DFT results

1. KNi2CoO4 (021) (Cmmm, orthorhombic): RPBE adsorption energy of H by RPBE -0.39 eV
2. SrPdAs (0001) (P6_3/mmc, hexagonal): RPBE adsorption energy of H by RPBE -0.34 eV